DFT results

Q: What does r²SCAN+rVV10 shifted to the HSE06 gap give for indium(III) telluride (In2Te3) (space group #169)?
A: The calculated absorption onset energy minus bandgap is 0.30 eV, the direct optical absorption onset E_onset at 10 μm⁻¹ is 2.18 eV, the direct contribution to the absorption coefficient at 589 nm is 7.3 per μm and the ideal solar cell efficiency η (thickness L = 0.5 μm, direct absorption) is 22.1 %.

Q: What does r²SCAN+U+rVV10 give for CsFeH3CP2O10 (space group #14)?
A: The zz component of the C electric-field-gradient tensor in its principal axis system is 3.69 ×10²¹ V/m² and the asymmetry parameter of the electric field gradient at C is 0.29.

Task: estimate the DFT-r2SCAN result for Ba1 Cu2 O10 Pt1 Sr2 Y2 (space group #8).
Answer: energy above the ground-state hull 14 meV atom⁻¹, energy of cohesion 5.52 eV atom⁻¹, density 6.52 g/cc and DFT+SOC formation energy -2.425 eV atom⁻¹

Task: estimate the DFT-r2SCAN result for Sn6 Ta6 Zr1 (space group #191).
Answer: ρλ along the worst axis 34.1 ×10⁻¹⁶ Ω m²

Q: What does DFT-r2SCAN give for Al1 Ba1 Ga2 Ru1 (space group #123)?
A: The zz component of the Ba electric-field-gradient tensor in its principal axis system is 0.58 ×10²¹ V/m², the asymmetry parameter of the electric field gradient at Ba is 0.00, the unsigned quadrupole coupling constant (QCC) of Ba is 3.32 MHz, the highest-frequency Ba NQR line is 1.66 MHz, the zz component of the Ru electric-field-gradient tensor in its principal axis system is 0.41 ×10²¹ V/m² and the asymmetry parameter of the electric field gradient at Ru is 0.00.

Task: estimate the DFT-r2SCAN result for Ag2 Ca1 Pd4 (space group #139).
Answer: Ca 3d PDOS at EF (states/eV/Ca atom) 0.13, Pd 4d PDOS at EF (states/eV/Pd atom) 0.25 and Ag 4d PDOS at EF (states/eV/Ag atom) 0.050

Q: What does DFT-HSE06 give for C28H22Ag2Cl2O8 (space group #2)?
A: The calculated band gap is 2.62 eV.

Q: What does DFT-r2SCAN give for Pu1 Sc1 Se2 (space group #166)?
A: The Drude plasma frequency is 3.06 eV, the √⟨v_F²⟩ is 2.85 ×10⁵ m/s, the product of resistivity and mean free path is 20.2 ×10⁻¹⁶ Ω m², the lowest free-carrier plasma energy is 2.33 eV, the Drude plasma energy (maximum over directions) is 3.36 eV and the ρλ product along the best axis is 17.1 ×10⁻¹⁶ Ω m².

Q: What does DFT-r2SCAN give for Ag1 La1 Y2 (space group #123)?
A: The lightness (L*) is 80, the a* is 2, the colour coordinate b* is 0.00 and the C* (CIELAB color) is 2.

Q: What does DFT-r2SCAN give for In1 O9 Ta3 (space group #62)?
A: The shortest Ta–O distance is 1.90 Å and the shortest In–O distance is 2.23 Å.

Q: What does r²SCAN+rVV10 shifted to the HSE06 gap give for Bi2 Cs1 Rb1 Yb2 (space group #99)?
A: The n∞ is 2.65, the ε∞ is 7.02, the optical constant n at 589 nm is 2.74, the static electronic birefringence is 0.095, the Δn at 589 nm is 0.061 and the direct optical absorption onset E_onset at 1 μm⁻¹ is 1.44 eV.

Q: What does r²SCAN+U give for Ce1 F6 Rb3 (space group #14)?
A: The cell volume per atom is 22.0 A^3/atom.

Task: estimate the DFT-r2SCAN result for Cu1 Mn2 Pd6 (space group #136).
Answer: ρλ along the worst axis 26.2 ×10⁻¹⁶ Ω m²

Task: estimate the r²SCAN+rVV10 shifted to the HSE06 gap result for NaLiAc2Te4 (space group P2/m).
Answer: calculated absorption onset energy minus bandgap 0.69 eV, direct optical absorption onset E_onset at 10 μm⁻¹ 2.85 eV, direct contribution to the absorption coefficient at 589 nm 0.00 per μm and ideal solar cell efficiency η (thickness L = 0.5 μm, direct absorption) 6.0 %

Q: What does DFT-r2SCAN give for Li2PO2N (space group Cmc21)?
A: The electron effective mass me* along the a direction is 0.57 m_e, the electron effective mass along the b axis is 0.60 m_e and the me*[001] is 0.63 m_e.

Q: What does DFT-r2SCAN give for Ge3 Pd4 Sr2 Y1 (space group #115)?
A: The bare conduction-electron plasma energy Ep is 3.48 eV, the lowest of the three principal unscreened plasma energies is 2.37 eV, the first (lowest) plasmon energy is 12.99 eV, the plasmonic quality factor −ε1/ε2 at 633 nm is 0.38, the solar absorptance αs (opaque) is 44 % and the luminous transmittance of a 10 nm thick film is 41 %.

Task: estimate the DFT-HSE06 result for Cr1 O5 Sb1 (space group #15).
Answer: calculated band gap 2.38 eV

Task: estimate the DFT-r2SCAN result for LaIrPd2Al4 (space group R-3m).
Answer: unsigned quadrupole coupling constant (QCC) of Pd 45.9 MHz and highest-frequency Pd NQR line 13.8 MHz

Task: estimate the DFT-r2SCAN result for Ni1 Pt2 Zn1 (space group #123).
Answer: log-log slope of magnetic moment versus volume 1.02 and bulk modulus under hydrostatic loading 212 GPa

Q: What does r²SCAN+rVV10 give for Ba5Al2As6 (space group Pbam)?
A: The bulk modulus K is 42 GPa.

Task: estimate the DFT-r2SCAN result for B6 Ir12 La1 (space group #166).
Answer: average partial charge on lanthanum by Bader partitioning 1.80 e, average partial charge on iridium by Bader partitioning -0.24 e and average partial charge on boron by Bader partitioning 0.18 e

Task: estimate the DFT-r2SCAN result for Cu5 S7 Sn2 (space group #9).
Answer: ρλ along the worst axis 54.4 ×10⁻¹⁶ Ω m²

Q: What does r²SCAN+rVV10 give for Ge1 K2 Rb1 Se3 (space group #12)?
A: The calculated smallest direct band-gap energy Eg,dir is 2.39 eV.

Q: What does DFT-r2SCAN give for lanthanum heptatantalate (LaTa7O19) (space group #188)?
A: The electron effective mass is 2.10 m_e.